r2SCAN gives LaYPt10 [Pmmm] a shortest Pt–Pt distance of 2.66 Å, a NN Y–Pt separation of 3.05 Å and a NN La–Pt separation of 3.12 Å. r²SCAN+rVV10 predicts that KPb2YBr8 [P2/m] has a K 3p orbital occupancy per atom of 6.0, a centre of gravity of the occupied K 3p states with respect to the top of the valence band of -11.94 eV, a Pb 6s orbital occupancy per atom of 2.0, a centre of gravity of the occupied Pb 6s states with respect to the top of the valence band of -6.39 eV, a Pb 6p orbital occupancy per atom of 1.3 and an Y 4d orbital occupancy per atom of 1.6. r2SCAN predicts that K4CdF6 [R-3c] has a m*_DOS (electrons) of 0.58 m₀, an effective conduction band density of states (300 K) of 1.1e+19 cm⁻³, an energy separation to the next conduction band of 1.59 eV, a m_h of 12 m₀, a hole DOS mass m_dh of 17 m₀ and a N_V (300 K) of 1.7e+21 cm⁻³. r2SCAN predicts that Li4ScPu3Se8 [R-3m] has an absolute value of the spin moment μ_S at the Pu site (SOC included) of 4.63 μB and a net spin moment μ_S from a spin-orbit calculation of 14.56 μB per formula unit. r²SCAN+U gives K2Ni2(SO4)3 [P213] a magnetic moment of 0.00 Bohr magnetons per atom. r2SCAN gives Sc5Co2Ge [I4/mcm] an E_f of -0.38 eV per atom. r²SCAN+rVV10 predicts that C2H8Cl2MnN4O2 [Iba2] has a V_zz(Mn) of -5.29 ×10²¹ V/m², a η_Q(Mn) of 0.07, a Mn NQCC (absolute value) of 42.2 MHz, a highest NQR transition frequency for Mn of 12.6 MHz, a V_zz(C) of 2.78 ×10²¹ V/m² and a η_Q(C) of 0.13. r²SCAN+rVV10 predicts that KSbP2Se6 [P21] has a ratio of bulk to shear moduli (K/G) of 1.92, a longitudinal sound velocity of 2.74 km/s, a shear-wave speed c_s of 1.52 km/s, a Debye sound velocity v_D of 1.69 km/s, a θ_D of 167 K and a minimal lattice thermal conductivity (k_min) of 0.35 W/(m K).